Calculations on Ti3InO (Cmcm) with optB88-vdW yield a density of states N(E) averaged over approximately EF ± 0.4 eV of 0.672 states/eV per atom. With r2SCAN+D4, we obtain for a two-dimensional (2D) nanosheet of CuSO4 (P21/m) (2 ML) (remark: not the ground state; doubtful) an electron effective mass m* of 3.79 mₑ. Calculations on a (1 1 0) slab of MgScHfFe (P4mm) (t_film = 8.6 Å) with HSE12+SOC yield a calculated Eg of 0.00 eV. Calculations on a tin dopant on an arsenic site (SnAs) in AsOF (Pna21) (1 in every 8 substituted) with r2SCAN+D3(BJ) yield a net spin magnetization integrated over the cell of 1 μ_B and a maximum spin magnetic moment on a single atom of 0.154 μ_B. With DFT-HSE06, we obtain for Sc2Hf2Zr (R-3m) (remark: doubtful: it includes the strain energy of another functional's geometry) an E_form of 0.09 eV atom⁻¹. Calculations on the neutral tellurium self-interstitial (Te_i) in Ag5BiTe6 (C2/m) (36-atom simulation cell) with DFT-HSE06 yield a density of states N(E) averaged over approximately EF ± 0.4 eV of 0.420 states/eV per atom. Calculations on a selenium dopant on an antimony site (SeSb) in SrCdSbBr (R-3m) (1 in every 8 substituted) with HSE06+D3(BJ) (remark: doubtful: it includes the strain energy of another functional's geometry) yield a substitution energy of -0.31 eV. Calculations on NbSi2C3 (Imm2) with DFT-HSE06 yield a density of states N(E) averaged over approximately EF ± 0.2 eV of 0.299 states/eV per atom. Calculations on a (0 1 0) slab of Hg3S2Se (Cmc21) (t_film = 10.9 Å) with HISS+SOC yield an ionisation energy of 6.26 eV. Calculations on neutral germanium on the silicon site (GeSi) (site 1 of 3) in GeSi5 (P2/c) (48-atom simulation cell) with DFT-HSE06 yield a calculated widest DOS gap near the Fermi level EF of 1.067 eV and a calculated ε(lowest unoccupied) − ε(highest occupied) of 1.067 eV. With DFT-r2SCAN, we obtain for a neutral aluminum vacancy (VAl) (next to 9 Al and 3 Cu) in Cu2Al5 (R-3m) (49-atom simulation cell) a density of states N(E) averaged over approximately EF ± 0.4 eV of 0.330 states/eV per atom. Calculations on a neutral selenium vacancy (VSe) (site 2 of 3) in Hf4SSe3Te4 (Pm) (24-atom simulation cell) with HSE06+D3(BJ) yield a density of states N(E) averaged over approximately EF ± 0.4 eV of 0.218 states/eV per atom. With DFT-HSE06, we obtain for TaGaOCl4 (C2) a calculated minimum direct band gap of 3.154 eV and a hole eff. mass (directional harmonic avg.) of 0.775 mₑ. Calculations on GaAlB2P4 (Pm) with r2SCAN+rVV10 yield a calculated widest DOS gap near the Fermi level EF of 0.718 eV and a calculated ε(lowest unoccupied) − ε(highest occupied) of 0.718 eV. Calculations on a (11-20) slab of CaYPd4Al2 (P-6m2) (t_film = 4.3 Å) with DFT-HSE06 (remark: doubtful) yield a density of states N(E) averaged over approximately EF ± 0.2 eV of 0.478 states/eV per atom. Calculations on a neutral carbon vacancy (VC) in Zr2CS MAX phase (P63/mmc) (relative to the pure elements, supercell of 32 atoms) with DFT-r2SCAN yield an E_f of 3.46 eV. Calculations on a neutral copper vacancy (VCu) in Cs2Cu3SnF12 (R-3m) (36-atom simulation cell) with DFT-PBEsol (remark: not the ground state; doubtful: the moment doesn't fit the electron count, so bands are partly filled on this k-mesh) yield a net spin magnetization integrated over the cell of 2.388 μ_B and a maximum spin magnetic moment on a single atom of 0.804 μ_B. With DFT-HSE06, we obtain for a (1 0 0) slab of GaI2 (C2) (t_film = 12.4 Å) a γ_surf of 0.03 J m⁻². Calculations on a boron dopant on a carbon site (BC) (next to 3 Nb and 2 Ta) in TaNbC2 (P-6m2) (1 in every 16 substituted) with PET-OMAD-S (machine-learned potential) yield a substitution energy of 0.66 eV. Calculations on Mg2Cd3STe4 (Imm2) with SevenNet-0 (machine-learned potential) yield a GH of 10.76 GPa, a polycrystalline Young's modulus (Hill) of 29.35 GPa, a Poisson's ratio (Hill) of 0.364, a longitudinal sound velocity vl (polycrystalline) of 3.282 km s⁻¹, a transverse sound velocity vt of the polycrystalline aggregate of 1.520 km s⁻¹ and a Debye characteristic temperature from elastic data of 158.8 K. With DFT-PBEsol, we obtain for a tellurium dopant on an antimony site (TeSb) in KLi2Sb (R3m) (1 in every 8 substituted) (remark: doubtful) a net spin magnetization integrated over the cell of 0.092 μ_B and a maximum spin magnetic moment on a single atom of 0.001 μ_B. Calculations on a (10-10) slab of Mg3Pd2Ag3 (P-62m) (t_film = 6.3 Å) with DFT-HSE06 yield a calculated Eg of 0.00 eV. Calculations on a neutral Cu vacancy in Sr2NiCuAs2 (P-6m2) (24-atom cell) with PBEsol+DMFT yield a long-time d-shell moment in the paramagnet (maximum over sites) of 0.244 μ_B and a maximum instantaneous local moment of a d shell of 0.952 μ_B. Calculations on pyrochlore Ca2Nb2O7 with DSH yield a calculated widest DOS gap near the Fermi level EF of 3.758 eV and a calculated ε(lowest unoccupied) − ε(highest occupied) of 3.758 eV. In the lab, Ca2Nb2O7 (phase not stated) shows a band gap of 4.3 eV (powder). With DFT-HSE06, we obtain for Ta2V3Mo (R-3m) (remark: doubtful: the average over energy may be far from the value at the Fermi level itself, and can even change the other way) a density of states N(E) averaged over approximately EF ± 0.4 eV of 0.440 states/eV per atom. With HSE06+D3, we obtain for AlIn3Br12 (C2) a calculated Eg of 3.92 eV. With DFT-r2SCAN, we obtain for Co3Cu5 (Fmmm) a lattice parameter along the a axis of 4.927 angstrom, a lattice parameter b of 7.516 angstrom, a length of lattice vector c of 9.806 angstrom, a ρ of 9.046 g/cc, an average nearest-neighbor distance of 2.426 angstrom and a Co–neighbour distance averaged over the 12 closest atoms of 2.522 angstrom. Calculations on the (110) surface of HfRhPdSn (F-43m) (4.6 Å film) with DFT-PBEsol yield a density of states N(E) averaged over approximately EF ± 0.2 eV of 0.807 states/eV per atom. With HISS, we obtain for a (0 1 0) slab of Cu2HgSiSSe3 (Cm) (t_film = 4.0 Å) a calculated minimum direct band gap of 2.880 eV. With BLYP, we obtain for the neutral oxygen self-interstitial (O_i) in BaIr2O6 (P-31m) (27-atom simulation cell) a density of states N(E) averaged over approximately EF ± 0.4 eV of 0.620 states/eV per atom. Calculations on Li2SiS3 (Imm2) with DD-RSH-CAM yield an onset energy of strong light absorption (abs. coeff. 10/μm) of 5.815 eV, a reflectance at 589 nm of 12.69 %, an index of refraction at 589 nm of 2.107, a 589 nm extinction coefficient of 0.000, an index of refraction at 193 nm of 3.037 and a 193 nm extinction coefficient of 0.540. Calculations on Te2As2S (P-1) with r2SCAN+D3(BJ) yield an E_form of -0.03 eV atom⁻¹.